Simulation summary

We ran DFT (r2SCAN) on the Ni-decorated Σ7(321)/[-111] STGB in bcc-Mo (substituting for Mo, 1.08 solute atoms per nm²) and found that its nearest-neighbour Ni–Mo spacing (minimum) is 2.46 angstrom, its QTAIM (Bader) atomic charge of the Ni solute is -0.66 e and its Δδ<sub>n</sub> (normal expansion, relative to clean GB) is -0.09 angstrom.